According to ωB97M-V/SMD//B3LYP-D4, the second intermediate in the cleavage of the Al–N bond of the AlN cluster model AlCl2(H2O)-NHAl(OH)2(H2O) by HF2⁻ in aqueous solution (3 further explicit waters, etchant at 1 mol/L, a path on which the metal first binds the new group; at this point: with the bond whole and a new group other than water on the metal) has a Wiberg bond order between the central Al and the leaving N of 0.45, an intrinsic atomic orbital partial charge on the central aluminum atom of 1.33 e and an IAO charge on the leaving N of -1.06 e.